Calculated properties

compound & symmetry & functional & density of states N(E) averaged over approximately E_F ± 0.4 eV [states/eV per atom] \\
\hline
Pd2Au2AgCu2 & C2/m & r2SCAN & 0.290 \\